Computed values

According to DFT-PBE, cubic cobalt ferrite (CoFe₂O₄) (No. 227) has a net spin moment of 0.7 μB/atom. As measured, it has a saturation moment per atom of 0.524 μB (spinel).